DFT results

Q: What does HSE06 hybrid DFT give for InGa3P3Sb (P3m1)?
A: The atomic volume is 23.7 Å³/atom.

Task: estimate the optB88-vdW result for ZnPd2In (Fm-3m).
Answer: formation energy per atom -0.48 eV/atom

Task: estimate the GGA-PBEsol result for Cs3AgTe (P63/m) ([0001] axis strained uniaxially by -1%) (remark: without LO-TO splitting).
Answer: top zone-centre optical mode 168 cm⁻¹

When Cu2ZnSnSe4 (I-4) is measured, the band gap is 1.05 eV (single crystal, electrolyte electroreflectance).
Q: What does HSE06 hybrid DFT give for kesterite Cu2ZnSnSe4 (I-4)?
A: The theoretical band gap Eg is 0.79 eV.